DFT results

GGA-PBEsol run on V2CoNiSi2 (vanadium cobalt nickel silicide) (#166), (11-20)-oriented surface, d_slab = 5.7 Å finished: workfunction = 4.5 eV
HSE run on Co3RhAs4P4 (#1) finished: calculated energy band gap = 0.7 eV
r2SCAN+SOC run on Ti2Ru3Ga intermetallic (#164), neutral vacancy on the Ru sublattice (VRu) (next to 3 Ga and 5 Ti), calculated in a cell of 36 atoms finished: mean density of states in a window of roughly ±0.4 eV centred on EF = 0.557 states/eV per atom
TASK run on Fr2ThI6 (P-3m1), (10-10) surface, 14.5 Å film finished: E_vac − E_CBM = 2.0 eV
PET-OMat-S+D3(BJ) (machine-learned potential) run on Ge3As2P (C2/m) (remark: doubtful: it relaxed to a cell whose proportions differ from the given one's by over 8%) finished: average volume per atom = 21 Å3/atom
HSE03 run on ZrTa5Mo6 intermetallic (#71) finished: calculated energy band gap = 0.0 eV
r2SCAN+rVV10 run on NiSiSe(010) (#29), d_slab = 11.4 Å finished: calculated energy band gap = 0.3 eV
r²SCAN run on Ti4GeN2 (Cmcm), Sn substituting for Ge, 1 in 6 finished: lattice parameter a = 3.192 angstrom, lattice constant b = 10.25 angstrom, cell length c = 10.68 angstrom, ⟨dNN⟩ (dopant site, 6-fold coordination) = 2.665 angstrom, change in average atomic volume = 1.348 %
SevenNet-0 (machine-learned potential) run on OsRuP4 (osmium ruthenium phosphide) (#10), (110)-oriented surface, d_slab = 12.6 Å finished: surface formation energy = 0.5 J/m²
MACE-MPA-0 (machine-learned potential) run on Mo12Ir2PtAl intermetallic (#25), neutral vacancy on the Ir sublattice (VIr) (site 1 of 2), vs. pure elements, 32 atoms/cell finished: ΔEf = 3.1 eV
HSE run on Ni2SnSb (nickel tin antimonide) (#187), (11-20)-oriented surface, d_slab = 7.8 Å finished: calculated energy band gap = 0.0 eV
BLYP run on wolframite-type magnesium molybdate (#13) (remark: doubtful: it includes the strain energy of another functional's geometry) finished: heat of formation = -2.5 eV per atom [lab value: MgMoO4 (monoclinic, C2/m): formation enthalpy = -1400.4 kJ/mol (298 K)]
DFT-LDA run on CrAl intermetallic, (110)-cut slab, thickness of about 11 Å, with substitution of the outermost Al by Ga (remark: doubtful) finished: workfunction = 4.3 eV
BEEF-vdW run on MnIr2Co intermetallic (#123), vanadium on the Mn site, 1 in every 8 substituted (remark: doubtful) finished: mean density of states in a window of roughly ±0.4 eV centred on EF = 1.162 states/eV per atom, DOS spin polarization near EF = 43.84 %, total spin moment per cell = 13.92 μ_B, largest on-site spin moment = 2.992 μ_B
HSE run on InGa3P2As2 (#38), Sn on the As site (SnAs), 1 in every 8 substituted (remark: doubtful: it includes the strain energy of another functional's geometry) finished: ΔE_sub = 2.2 eV
r2SCAN+D3(BJ) run on CaAg2GeS4(100) (#23), d_slab = 16.9 Å finished: IP = 5.3 eV